With DFT-r2SCAN, we obtain for a (110)-oriented α-PbO2-type tin dioxide surface (O termination above Sn) a surface energy σ of 1.5 J/m^2.